O vacancy decorated with 2 F atoms near the amorphous SiO2/amorphous InGaZnO4 interface, 6.3 Å into the amorphous InGaZnO4 from interface 2
functional: HSE06
remark: one site in one model; its depth differs with its charge; not checked against measurements
binding energy of 2 F relative to free atoms (positive = bound), in charge state 0 before and after: 9.55 eV

an O vacancy with added 2 F near the interface of La-doped HfO2/SiO2 on Si(001), 0.2 Å into the amorphous HfO2 from interface 2, the first interface of SiO2 with HfO2
functional: HSE06
remark: one site in one model; includes a wider rearrangement of the stack; a lower structure may be missing; not checked against measurements
energy released on binding 2 free F atoms, E_F = E_VBM of Si: 8.54 eV
binding energy relative to 2 free F atoms (positive if bound), Fermi level at mid-gap of Si: 9.67 eV
E_b relative to 2 isolated F atoms (E_b > 0 if bound), E_F at the conduction band minimum of Si: 10.79 eV

O-vacancy–2F complex near the interface of an orthorhombic Hf0.5Zr0.5O2(100) layer on amorphous Al2O3, 0.0 Å into the amorphous Al2O3 from interface 1
functional: HSE06
remark: one site in one model; includes a wider rearrangement of the stack; not checked against measurements
binding energy of 2 F relative to free atoms (positive = bound), in charge state +1 before and after: 8.36 eV

an N vacancy with added 2 F near the interface of SiO2 on the polar faces of GaN, 1.3 Å into the GaN from interface 1, the Ga face, (0001), of GaN against SiO2
functional: r²SCAN
remark: one site in one model; the defect moves or rebonds away from this site; includes a wider rearrangement of the stack; not checked against measurements
binding energy of 2 F relative to free atoms (positive = bound), in charge state 0 before and after: 9.03 eV
binding energy of 2 F relative to free atoms (positive = bound), in charge state -1 before and after: 9.60 eV
binding energy relative to 2 atomic F (positive if bound), E_F = E_VBM + E_g of GaN: 9.49 eV